Simulation summary

formula	system	functional	remark	shortest bond from adsorbate Br to surface Mo [Å]	longest Mo-Br bond length within the adsorbate [Å]
MoBr4 on Mo3Si(110) with Si termination and an Cl precoverage of 7.4 per nm²	1.35 nm² surface supercell	rev-vdW-DF2	the layer rearranges into a higher form than its reference, and a lower one may exist	2.60	2.67